Compound	Case	Functional	Mean bond length from Ce to the ligand's carboxyl O [Å]	Mean bond length from Ce to the ligand's alcohol OH [Å]	Mean bond length from Ce to water [Å]	Number of hydrogen bonds donated to the outer waters	Number of hydrogen bonds accepted from the outer waters
monocation [Ce(C4H4O5)(H2O)6]⁺ in water solution	tricapped trigonal prismatic, doublet, ligand bound by 1 alcohol OH and 2 carboxyl O, protonated at coordinated alcohol O; ligand, in any protonation state: L-malate	B3LYP-D4/C-PCM with 12 explicit outer waters	2.533	2.580	2.638	12	8